Computed values

PET-OMat-S (machine-learned potential) run on IrCuAl (F-43m, No. 216) finished: mean atomic volume = 15.3 A^3/atom